At the DFT-HSE06 level, Heusler Co2MnSi (space group Fm-3m) (+1% biaxial strain in the (001) plane, other dimensions held) (remark: without LO-TO splitting) shows a highest optical phonon frequency at Γ of 305 1/cm.